the reaction N(CH3)2* + CH3OH* → HN(CH3)2* + CH3O* on Mo(321)
functional: optB88-vdW//rev-vdW-DF2
remark: not checked against measurements
reaction energy for separately adsorbed reactants and products: -0.57 eV

dissociation of HfCl2* into HfCl* and Cl* on the Si-terminated HfSi(210) surface (lattice parameters b < c < a)
functional: rev-vdW-DF2
remark: this method puts whole depositions too far uphill
reaction energy for separately adsorbed reactants and products: 1.06 eV